## α-aluminum oxide, interstitial F, charge +1, no free-carrier scattering, 1e20 defects/cm³, averaged over directions
r2SCAN + T-matrix and Boltzmann transport results
remark: this method missed its lab check on dopants that give free carriers; the defect's scattering is probably a little low; may not be converged in the phonon mesh
lattice thermal conductivity at 300 K (with only the defect's force-constant change, as if it had no mass): 30.4 W/(m K)

## baddeleyite-type hafnia, Er substituting for Hf, charge -1, no free-carrier scattering, 1e20 defects/cm³, averaged over directions
PBEsol (partly with r2SCAN force constants) + T-matrix and Boltzmann transport results
remark: the same calculation in r2SCAN missed its lab check on dopants that give free carriers; the defect's scattering is probably a little low; the host's anharmonic force constants fit less well than usual
lattice thermal conductivity at 300 K (free paths limited by boundaries to 20 nm): 5.22 W/(m K)
lattice thermal conductivity at 300 K (free paths limited by boundaries to 100 nm): 8.21 W/(m K)
lattice thermal conductivity at 300 K (free paths limited by boundaries to 1000 nm): 11.4 W/(m K)

## zincblende silicon carbide, S substituting for C, charge +1, 1 unpaired electron, no free-carrier scattering, 1e20 defects/cm³
r2SCAN + T-matrix and Boltzmann transport results
remark: this method missed its lab check on dopants that give free carriers; leaves out scattering by the defect's spin or reorientation; may not be converged in the phonon mesh; sensitive to a small gap between the defect's levels
lattice thermal conductivity at 300 K (with only the defect's mass change): 392 W/(m K)

## diamond cubic silicon, Se substitutional, neutral
HSE06 (partly with r2SCAN force constants) + T-matrix and Boltzmann transport results
remark: the same calculation in r2SCAN missed its lab check; rough, as it's largely extrapolated to long waves; rough, as its electronic state depends on the k-points; the force constants are rough
lattice thermal conductivity at 300 K (1e21 defects/cm³): 24.1 W/(m K)